First-principles data

At the r2SCAN meta-GGA level, BaCuF₆ (R-3m) (remark: has imaginary modes; without LO-TO splitting) shows a top optical phonon of 559 cm⁻¹.

According to r2SCAN meta-GGA, AgTaTeO₆ (P-31c) (remark: without LO-TO splitting) has a top optical phonon of 732 cm⁻¹.

According to r2SCAN meta-GGA, Nb₂P₄O₁₅ (P2₁) (remark: without LO-TO splitting) has a top optical phonon of 1298 cm⁻¹.

According to r2SCAN+U, LuFe₂O₄ (Pm) (remark: without LO-TO splitting) has a top optical phonon of 713 cm⁻¹.

According to r2SCAN meta-GGA, AuCrSe₄ (P2/m) (remark: without LO-TO splitting) has a top optical phonon of 268 cm⁻¹.

At the r2SCAN+rVV10 level, MgHgSn₂As₄ (I-4) (remark: without LO-TO splitting) shows a top optical phonon of 293 cm⁻¹.

According to r2SCAN meta-GGA, Ca₁₀(O₂)(PO₄)₆ (P-3) (remark: without LO-TO splitting) has a top optical phonon of 1138 cm⁻¹.

According to r2SCAN meta-GGA, BaMg₄Si₃ (P4/mmm) (remark: without LO-TO splitting) has a top optical phonon of 390 cm⁻¹.

At the r2SCAN meta-GGA level, LaNiSb (F-43m) (remark: without LO-TO splitting) shows a top optical phonon of 161 cm⁻¹.

According to r2SCAN+U, Ca2TaMoO6 (P21/c) (remark: without LO-TO splitting) has a top optical phonon of 805 cm⁻¹.

At the r2SCAN+U level, Al₄Cr₂O₉ (P-3c1) (remark: without LO-TO splitting) shows a top optical phonon of 816 cm⁻¹.

According to r2SCAN+rVV10, monoclinic Fe₃Se₄ (C2/m) (remark: without LO-TO splitting) has a top optical phonon of 232 cm⁻¹.